Compound  Case  Theory  Remark  Result
a free-standing (100) film of 6 cation layers cut from antipolar orthorhombic (Pbca) Hf0.5Zr0.5O2  indexed on a 10.0 × 5.2 × 5.1 Å cell, Hf and Zr in alternate planes, with 3 H2O taken up on each face per 27 Å² cell  r2SCAN+rVV10  not checked against measurements; some molecules are loosely bound and turn easily; sensitive to the arrangement of H; the k-mesh can miss a band edge  electron affinity (EA) from the bulk conduction band minimum, higher-vacuum-level face 3.39 eV; electron affinity from the bulk CBM at the surface with the lower vacuum level 2.01 eV
unsupported 16-cation-layer (110) slab cleaved from ferroelectric o-HfO2 (Pca21)  c as the polar axis, unpassivated  r2SCAN+rVV10  not checked against measurements; the k-mesh can miss a band edge  electron affinity (EA) based on the bulk conduction band edge, averaged over the top and bottom surfaces 1.23 eV
free-standing (112) slab of tetragonal (P42/nmc) ZrO2 with 7 cation layers  bare slab, Miller indices for a 3.6 × 3.6 × 5.2 Å cell  one-shot HSE06 on r2SCAN+rVV10 orbitals and geometries  not checked against measurements; the k-mesh can miss a band edge  electron affinity (EA) based on the bulk conduction band edge, averaged over the top and bottom surfaces 2.09 eV